Calculated properties

tetragonal InAu2Pt in P4/mmm, No. 123 was studied in PBEsol, where its lattice constant a equals 4.069 Å, its lattice constant c equals 4.137 Å, its density equals 17.06 g/cm³ and its mean distance to the nearest neighbour equals 2.877 Å.
Within HSE06, Cs2MoOF5 in I4mm (-2.4% biaxial strain in the (001) plane) is found to have a lattice constant a of 6.431 Å, a lattice constant c of 9.486 Å, a density of 4.003 g/cm³, a mean distance to the nearest neighbour of 2.177 Å, a shortest distance from Mo to its first shell of neighbours of 1.689 Å and a longest distance from Mo to its first shell of neighbours of 1.689 Å.
Within r2SCAN, Cu2InGaSeTe3 in P1 (at 6 GPa) is found to have a lattice constant a of 5.845 Å, a lattice constant b of 5.856 Å, a lattice constant c of 7.160 Å, a density of 6.418 g/cm³, a mean distance to the nearest neighbour of 2.437 Å and a mean distance from the Cu site to its first shell of neighbours of 2.863 Å.
Within r2SCAN, rhombohedral Cd7Se6Te in R3m, No. 160 is found to have a lattice constant a of 4.381 Å, a lattice constant c of 75.08 Å, a density of 5.543 g/cm³ and a mean distance to the nearest neighbour of 2.665 Å.
tetragonal ordered Ga0.8Al0.2P0.8As0.2 in I-4m2, No. 119 was studied in r2SCAN, where its lattice constant a equals 3.891 Å, its lattice constant c equals 27.46 Å, its density equals 4.030 g/cm³ and its mean distance to the nearest neighbour equals 2.375 Å.
Within r2SCAN, Mg4LaY in F-43m is found to have a lattice constant a of 8.670 Å, a density of 3.313 g/cm³, a mean distance to the nearest neighbour of 3.236 Å, a shortest distance from Mg to its first shell of neighbours of 3.058 Å and a longest distance from Mg to its first shell of neighbours of 3.073 Å.
Within r2SCAN, In4GaAs5 in I-4 is found to have a lattice constant a of 9.511 Å, a lattice constant c of 6.021 Å, a density of 5.509 g/cm³ and a mean distance to the nearest neighbour of 2.552 Å.
Within r2SCAN, orthorhombic SnHf2 in Cmmm, No. 65 (under biaxial strain of +2% in the (100) plane) is found to have a lattice constant a of 4.375 Å, a lattice constant b of 14.45 Å, a lattice constant c of 4.156 Å, a density of 12.03 g/cm³, a mean distance to the nearest neighbour of 3.024 Å and a shortest distance from Hf to its first shell of neighbours of 3.017 Å.
rhombohedral CaFCl in R-3m, No. 166 was studied in r²SCAN+D3(BJ), where its lattice constant a equals 3.934 Å, its lattice constant c equals 27.09 Å, its density equals 2.594 g/cm³, its mean distance to the nearest neighbour equals 2.442 Å and its mean distance from Ca to its 7 nearest neighbours equals 2.520 Å.
tetragonal ordered Cd0.25Zn0.75Se in P-4m2, No. 115 (under biaxial strain of +1.5% in the (110) plane) was studied in HSE06, where its lattice constant a equals 4.089 Å, its lattice constant c equals 11.87 Å, its density equals 5.227 g/cm³, its mean distance to the nearest neighbour equals 2.507 Å, its shortest distance from Se to its first shell of neighbours equals 2.485 Å and its longest distance from Se to its first shell of neighbours equals 2.646 Å.
monoclinic VHfSi2O7 in C2, No. 5 (at p = 1.5 GPa) was studied in HSE06, where its lattice constant a equals 6.510 Å, its lattice constant b equals 8.490 Å, its lattice constant c equals 4.702 Å, its density equals 5.196 g/cm³, its mean distance to the nearest neighbour equals 1.704 Å and its shortest distance from Si to its first shell of neighbours equals 1.599 Å.
monoclinic BiCsN in C2/m, No. 12 was studied in r2SCAN, where its lattice constant a equals 9.455 Å, its lattice constant b equals 5.446 Å, its lattice constant c equals 9.239 Å, its density equals 5.192 g/cm³, its mean distance to the nearest neighbour equals 2.527 Å and its mean distance from Bi to its 3 nearest neighbours equals 3.168 Å.
Within r2SCAN, LiHfRhSi in F-43m is found to have a lattice constant a of 6.115 Å, a density of 9.189 g/cm³ and a mean distance to the nearest neighbour of 2.648 Å.
orthorhombic ordered In0.25Al0.75P in Pmm2, No. 25 was studied in r2SCAN, where its lattice constant a equals 3.943 Å, its lattice constant b equals 7.898 Å, its lattice constant c equals 5.577 Å, its density equals 3.056 g/cm³ and its mean distance to the nearest neighbour equals 2.390 Å.
orthorhombic Co5Nb in Cmmm, No. 65 was studied in r2SCAN, where its lattice constant a equals 3.558 Å, its lattice constant b equals 11.03 Å, its lattice constant c equals 3.577 Å, its density equals 9.172 g/cm³, its mean distance to the nearest neighbour equals 2.458 Å and its mean distance from Nb to its 12 nearest neighbours equals 2.594 Å.
Within r2SCAN, trigonal ZnIr3Sc2 in P-3m1, No. 164 is found to have a lattice constant a of 4.458 Å, a lattice constant c of 5.397 Å, a density of 13.09 g/cm³ and a mean distance to the nearest neighbour of 2.664 Å.
Within r2SCAN, Sn4Ge7Si in P3m1 (-2% biaxial strain in the (0001) plane) is found to have a lattice constant a of 4.103 Å, a lattice constant c of 21.12 Å, a density of 5.455 g/cm³, a mean distance to the nearest neighbour of 2.528 Å, a shortest distance from Sn to its first shell of neighbours of 2.571 Å and a longest distance from Sn to its first shell of neighbours of 2.726 Å.
Within r2SCAN, chalcopyrite ZnSiN2 (under biaxial strain of +2% in the (110) plane) is found to have a lattice constant a of 4.460 Å, a lattice constant c of 8.465 Å, a density of 4.794 g/cm³, a mean distance to the nearest neighbour of 1.827 Å, a shortest distance from Si to its first shell of neighbours of 1.756 Å and a longest distance from Si to its first shell of neighbours of 1.765 Å.
rhombohedral Mg2CdS2Se in R3m, No. 160 was studied in HSE06, where its lattice constant a equals 4.120 Å, its lattice constant c equals 30.30 Å, its density equals 3.401 g/cm³, its mean distance to the nearest neighbour equals 2.503 Å, its shortest distance from Mg to its first shell of neighbours equals 2.459 Å and its longest distance from Mg to its first shell of neighbours equals 2.582 Å.
monoclinic Zn2HgCdMg2Te6 in P2, No. 3 (under biaxial strain of -1.2% in the (001) plane) was studied in HSE06, where its lattice constant a equals 4.495 Å, its lattice constant b equals 10.06 Å, its lattice constant c equals 7.617 Å, its density equals 6.063 g/cm³, its mean distance to the nearest neighbour equals 2.756 Å and its shortest distance from Mg to its first shell of neighbours equals 2.789 Å.
Within r2SCAN, In2Al3As3P2 in R3m (+1% biaxial strain in the (0001) plane) is found to have a lattice constant a of 4.122 Å, a lattice constant c of 49.64 Å, a density of 4.074 g/cm³, a mean distance to the nearest neighbour of 2.444 Å, a shortest distance from As to its first shell of neighbours of 2.462 Å and a longest distance from As to its first shell of neighbours of 2.643 Å.
Within r2SCAN, hexagonal IrTiGe in P-6m2, No. 187 (-1.5% [0001] uniaxial strain) is found to have a lattice constant a of 4.262 Å, a lattice constant c of 2.822 Å, a density of 11.70 g/cm³, a mean distance to the nearest neighbour of 2.581 Å, a shortest distance from Ti to its first shell of neighbours of 2.822 Å and a longest distance from Ti to its first shell of neighbours of 2.837 Å.
Within r2SCAN, AlTi2C MAX phase in P6_3/mmc, No. 194 is found to have a lattice constant a of 3.055 Å, a lattice constant c of 13.71 Å, a density of 4.037 g/cm³ and a mean distance to the nearest neighbour of 2.299 Å. Measurements on it find a = 3.06, c = 13.62 Å (H phase, Cr2AlC type) and a density of 4.1 g/cm³ (211 MAX phase).
Mo2Cr3Fe in R-3m (+3% uniaxial strain along [11-20]) was studied in r2SCAN, where its lattice constant a equals 4.688 Å, its lattice constant c equals 11.79 Å, its density equals 8.787 g/cm³, its mean distance to the nearest neighbour equals 2.483 Å, its shortest distance from Mo to its first shell of neighbours equals 2.736 Å and its longest distance from Mo to its first shell of neighbours equals 2.946 Å.
Within r2SCAN, monoclinic HgAgPSe4 in Pc, No. 7 is found to have a lattice constant a of 6.578 Å, a lattice constant b of 6.749 Å, a lattice constant c of 10.28 Å, a density of 6.102 g/cm³, a mean distance to the nearest neighbour of 2.352 Å and a β of the conventional cell of 128.6 °.
cubic BiPtSc in F-43m, No. 216 was studied in r2SCAN, where its lattice constant a equals 6.494 Å, its density equals 10.89 g/cm³, its mean distance to the nearest neighbour equals 2.812 Å and its mean distance from Bi to its 4 nearest neighbours equals 2.812 Å.
CuGa3As2Te2 in P-4m2 was studied in r2SCAN, where its lattice constant a equals 4.119 Å, its lattice constant c equals 11.77 Å, its density equals 5.636 g/cm³, its mean distance to the nearest neighbour equals 2.501 Å, its shortest distance from Cu to its first shell of neighbours equals 2.539 Å and its longest distance from Cu to its first shell of neighbours equals 2.539 Å.
Within HSE06, ilmenite-type TiNiO3 (+1.5% [1-100] uniaxial strain) (remark: not the ground state) is found to have a lattice constant a of 5.072 Å, a lattice constant c of 13.74 Å, a density of 5.086 g/cm³, a mean distance to the nearest neighbour of 1.896 Å, a shortest distance from Ni to its first shell of neighbours of 2.045 Å and a longest distance from Ni to its first shell of neighbours of 2.121 Å. Experimentally, unstrained TiNiO3 (hexagonal, R-3) has a density of 5 g/cm³ (298 K). Experimentally, unstrained TiNiO3 (ilmenite, R-3) has a = 5.044, c = 13.819 Å.
Within r2SCAN, tetragonal SrCsSb in P4/nmm, No. 129 is found to have a lattice constant a of 5.728 Å, a lattice constant c of 8.888 Å, a density of 3.898 g/cm³ and a mean distance to the nearest neighbour of 3.519 Å.
cubic GeF4 in I-43m, No. 217 (at p = 4 GPa) was studied in HSE06+D3, where its lattice constant a equals 5.081 Å, its density equals 3.762 g/cm³, its mean distance to the nearest neighbour equals 1.686 Å, its shortest distance from F to its first shell of neighbours equals 1.686 Å and its longest distance from F to its first shell of neighbours equals 1.686 Å. Experimentally, GeF4 (I-43m) at ambient pressure has a density of 3.148 g/cm³ (solid). Experimentally, GeF4 (cubic, I-43m) at ambient pressure has a = 5.485 Å (213 K).
Within r2SCAN, cubic Li4HF3 in Pm-3m, No. 221 is found to have a lattice constant a of 3.998 Å, a density of 2.228 g/cm³, a mean distance to the nearest neighbour of 1.999 Å, a shortest distance from Li to its first shell of neighbours of 1.999 Å and a longest distance from Li to its first shell of neighbours of 1.999 Å.
rhombohedral GeSc2Te4 in R3m, No. 160 was studied in r²SCAN+rVV10, where its lattice constant a equals 4.081 Å, its lattice constant c equals 43.07 Å, its density equals 5.397 g/cm³ and its mean distance to the nearest neighbour equals 2.842 Å.